A boron interstitial defect in silicon-I (charge 0, spin 1/2, about Cs symmetry, nucleus: Si with 4 Si at 2.35 to 2.36 Å, 5.61 Å from the atom with the most spin, mean of 2 alike) was studied in HSE (remark: this charge is never the stable one; the isotropic part lacks core polarization), where its isotropic hyperfine interaction with the ²⁹Si nucleus equals -23.0 MHz and its ²⁹Si anisotropic HFCC A_aniso (A∥ = A_iso + 2A_aniso) equals -2.27 MHz.
Within r2SCAN with HSE06 band edges, a silver interstitial defect in rutile tin dioxide (at the chemical-potential limit giving the lowest formation energy, Δμ(Ag) = 0 eV (elemental reference)) (remark: a lower state may be missing; an unsure finite-size correction; not checked against measurements) is found to have an E_form at the VBM (q = +3) of -0.26 eV.
Within LAK on r2SCAN geometries, a Ga atom (neighbours O at 1.79, 1.82, 1.83 and 1.96 Å; nearest metal Zn at 3.17 Å; 2.59 Å from the defect) at interstitial H (charge +1; as a hydroxyl; nearest metals Zn at 2.5 Å, In at 2.6 Å, Ga at 2.6 Å, Zn at 2.6 Å and Zn at 2.8 Å) in reduced-density amorphous InGaZnO₄ (ρ = 4.75 g cm⁻³) (remark: such values missed their lab check; a learned potential made the glass; includes a lasting rearrangement of the glass) is found to have a ⁷¹Ga quadrupole coupling C_Q (eQV_zz/h) of 23.1 MHz and an electric field gradient asymmetry parameter of 0.76.
A Cl atom (bonded to Si; Cl-Si 2.09 Å) of intact adsorbed Si2Cl6 on clean (001)-oriented C54 TiSi₂ surface (0.64 nm⁻² coverage) was studied in PBEsol ΔSCF on r2SCAN+rVV10 geometries (remark: not checked against measurements; the thin slab distorts; the surface is metastable, as it has a lower form; partly dissociated, with a bond stretched by over 18%; at best metastable, as a reacted form is lower; a bond of the surface opens), where its Cl 2p3/2 XPS chemical shift referenced to Cl bonded to Si in the free Si₂Cl₆ molecule after addition of the adsorbate-free surface's work function equals -3.52 eV.
Within PBEsol on r2SCAN+rVV10 geometries, a free-standing (001) slab of tetragonal (P42/nmc) Hf₀.₅Zr₀.₅O₂ with 8 cation layers (indexing cell: 3.6 × 3.6 × 5.2 Å, cation order: alternating Hf/Zr planes, adsorbates: none) (remark: not checked against measurements) is found to have a surface energy (mean of both faces) of 1.40 J m⁻², a relative energy with the bulk monoclinic (P21/c) phase set to zero of 386.1 meV per cation, a parent-crystal ΔE vs. bulk monoclinic (P21/c) of 106.7 meV per cation and an abs. face-to-face vacuum-level offset of 0.00 eV.
Within r²SCAN, wurtzite-type GaN with boron substituted on 8.33% of the cation sites ((0001) film, -3% epitaxial strain, one Ga₄₄B₄N₄₈ SQS supercell) (remark: not checked against measurements) is found to have a unit-cell edge length a of 3.038 Å and a unit-cell edge c of 5.180 Å.
Within r²SCAN, the Ni adatom on the Al/Ni-terminated (211) surface of CsCl-type NiAl (ideal bulk-truncated surface) (remark: this method missed its lab check on pure metals' adatoms; its lowest form is Ni on Al's site plus Al adatom; uses lower magnetic states in which it wasn't relaxed) is found to have a migration energy barrier in the [011̄] direction of 1.20 eV, a total activation energy of diffusion (E_form + E_mig) in the [011̄] direction, stoichiometric crystal at 300 °C of 1.76 eV, an ETS − E(lowest metastable state) on the migration path along [011̄] of 0.89 eV, a saddle-point energy Esp for jumps parallel to [011̄], measured from the unreconstructed defect of 0.94 eV, a hopping barrier across [011̄] of 0.74 eV and an effective diffusion barrier across [011̄], formation energy plus migration barrier, stoichiometric crystal at 300 °C of 1.30 eV.
Within r2SCAN+rVV10, a free-standing (0001) film of 10 cation layers cut from layered hexagonal (P63/mmc) ZnO (Miller indices referred to a 3.4 × 3.4 × 4.4 Å cell, clean surface) (remark: not checked against measurements) is found to have a layer-resolved ECoN averaged over both slab faces, cation layer 1 from the surface of 3.7, a layer-resolved ECoN averaged over both slab faces, cation layer 2 from the surface of 4.4, a layer-resolved ECoN averaged over both slab faces, cation layer 3 from the surface of 4.5, a layer-resolved ECoN averaged over both slab faces, cation layer 4 from the surface of 4.4 and a layer-resolved ECoN averaged over both slab faces, cation layer 5 from the surface of 4.5.
The reaction O-H* + Ru(EtCp)(NC4H4) → O-Ru(NC4H4)* + EtCpH (Ru(EtCp)(NC4H4) = (ethylcyclopentadienyl)(pyrrolyl)ruthenium) on amorphous SiO2 with 4.1 OH per nm² (1.45 nm² cell) was studied in optB88-vdW//r2SCAN+rVV10 (remark: r2SCAN+rVV10 missed its lab check on barriers; a lower path may exist; one patch of a glass that a learned potential made; the reference surface relaxed to a lower form; the slab has a lower form), where its TS energy relative to separated reactants equals -0.03 eV.
An antimony-on-cobalt substitution in cubic cobalt disilicide (space group Fm3̄m) was studied in LAK + defect scattering theory (remark: not checked against measurements), where its residual resistivity per atomic percent in the dilute limit equals 6.92 μΩ cm per at.%.
The reaction O-Hf(NEtMe)3* + H2O → O-Hf(NEtMe)2(OH)* + HNEtMe (co-reactant's ligand exchange; following O-H* + Hf(NEtMe)4 → O-Hf(NEtMe)3* + HNEtMe; the grafted Hf is bonded to two O of the surface) on hydroxylated monoclinic HfO₂(1̄11) with 2.3 terminal and 2.3 bridging OH/nm² (lateral cell area of 1.31 nm²) was studied in RPBE//r2SCAN+rVV10 (remark: not checked against measurements), where its precursor-state adsorption energy before reaction (negative = bound) equals -0.51 eV, its reaction energy after desorption of the gaseous product, relative to the separated reactants equals -1.07 eV, its overall reaction energy at the best site found, separated reactants to separated products equals -1.79 eV, its E_rxn with the gaseous product still adsorbed, relative to the separated reactants equals -0.15 eV and its desorption energy of the gaseous product equals -0.92 eV.
The reaction CoCp(CO)2 → Co(C5H5)(CO)* + CO (CoCp(CO)2 = dicarbonyl(cyclopentadienyl)cobalt) on amorphous Si₃N₄ surface with 4.3 NH₂ nm⁻² and 4.3 NH nm⁻² (1.16 nm² slab cell, gas phase at 10 Pa) was studied in transition-state theory on rev-vdW-DF2//r2SCAN+rVV10 (remark: this method missed its lab check on sticking probabilities; a spin crossing wasn't calculated; its edge-sharing tetrahedra may be unusually reactive; its electronic state is in doubt; one patch of a glass that a learned potential made; the slab has a lower form; with estimated vibrations), where its Arrhenius activation energy for reaction from the adsorbed state (250 °C) equals 1.53 eV, its decadic logarithm of the rate coefficient in s⁻¹ for reaction out of the adsorbed state at 250 °C equals -3.6, its log10 kr (reverse reaction, kr in s⁻¹) at 250 °C equals 7.8 and its log10 of the reaction probability per surface collision at 250 °C equals -15.6.
the elementary step CHCCHCO* + * → CCCHCO* + H* on Ru(101̄1) was studied in rev-vdW-DF2, where its breaking C-H bond distance at the TS equals 1.65 Å, its transition-state imaginary-mode wavenumber with immobile slab atoms, sign dropped equals 804 1/cm, its transition-state net Bader charge of the adsorbate equals -1.21 e and its ΔZPE‡ (forward) equals -0.15 eV.
O at a vacancy trap on the Ta sublattice of trigonal ditantalum nitride (space group P3̄1m) (O coordinated by 5 Ta and 2 N, vacancy formation energy included, O from H₂O releasing H₂, removed Ta referenced to elemental Ta) was studied in r²SCAN (remark: not checked against measurements), where its E_sol (no ZPE) equals 1.63 eV and its dissolution energy including zero-point vibrational energy equals 1.42 eV.
Within r²SCAN, the 12 In atoms in indium zinc oxide (amorphous, 1 In per 5 Zn) (non-defective cell, melt-quench realization 2) (remark: not checked against measurements; a learned potential made the glass) is found to have an In 1s XPS binding energy shift from the all-In average (initial-state approximation, mean of the 8 sites coordinated to 5 O) of 0.16 eV and an In 1s XPS binding energy shift from the all-In average (initial-state approximation, mean of the 4 sites coordinated to 6 O) of -0.32 eV.
Within r2SCAN+rVV10//rev-vdW-DF2, the surface reaction CCHCH₂CHCCH₂CH₂CHO(ads) + O(ads) → CCHCH₂CHCCH₂CH₂CO(ads) + OH(ads) on Ir(111) (remark: the same calculation in rev-vdW-DF2 missed its lab check) is found to have an energy barrier measured from the isolated adsorbed reactants of 0.78 eV.